First-principles data

DFT-HSE06 gives O_i in magnesia a (0/+1) thermodynamic transition level above the valence band edge of 0.50 eV, a donor ionization energy (0/+1) of 6.04 eV, a (-2/0) thermodynamic transition level above the valence band edge of 5.00 eV and a (-2/0) thermodynamic transition level below the conduction band edge of 1.54 eV.
r2SCAN+rVV10 with HSE06 band edges gives O_i in Ba2OTe (P4/nmm) (remark: further charges may be stable) a (-2/0) thermodynamic transition level above the valence band edge of 1.54 eV and a (-2/0) thermodynamic transition level below the conduction band edge of 1.07 eV.